First-principles data

Q: What does r2SCAN+rVV10 give for the band of the O-H stretch of weakly hydrogen-bonded OH bonded to Si (the higher in wavenumber of 2 such; 4 modes per cell) at the reacting site after the step O-MoOCl3* + H2O → O-MoOCl2(OH)* + HCl (earlier: MoOCl4 binds at O-H and loses Cl as HCl) on Q³ α-cristobalite SiO<sub>2</sub>(101) surface (4.9 SiOH nm⁻²) (simulation cell of 1.6 nm²) (remark: such values missed their lab check in r2SCAN+rVV10; the product may have lower forms; rough for a hydrogen-bonded group)?
A: The anharmonicity-corrected wavenumber (Morse model) is 3531 cm^-1.